Simulation summary

Q: What does DFT (r2SCAN) give for Mn2Ge (I4/mmm, No. 139)?
A: The interband imaginary permittivity ε″ at 3 eV is 12 and the interband imaginary permittivity ε″ at 5 eV is 8.8.

Q: What does r²SCAN+rVV10 give for Ba3Si2As4 (C2/c, No. 15)?
A: The stiffness matrix element C46 is -0.4 GPa.

Task: estimate the DFT (r2SCAN) result for ZrRhPdZn (F-43m).
Answer: interband imaginary permittivity ε″ at 3 eV 17 and interband imaginary permittivity ε″ at 5 eV 13

Q: What does DFT (r2SCAN) give for Zr5Pt3 (P6_3/mcm, No. 193)?
A: The intraband plasma frequency is 2.51 eV, the root mean square (RMS) electron velocity on the Fermi surface is 2.13 ×10⁵ m/s, the electrical resistivity times electron MFP is 19.2 ×10⁻¹⁶ Ω m², the lowest Drude plasma frequency is 1.79 eV, the Drude plasma energy (maximum over directions) is 3.54 eV and the figure of merit ρλ along the optimal transport axis is 11.1 ×10⁻¹⁶ Ω m².